Simulation summary

Crystal	Case	Theory	Remark	(+1/0) charge transition level above the VBM of 4H-SiC [eV]
Si_C near the 4H-SiC(1-100)/SiO₂ interface	5.6 Å into the 4H-SiC from interface 2, at a site bonded to 4 Si	HISS	one site in one model; the same calculation in HSE06 missed its lab check	0.50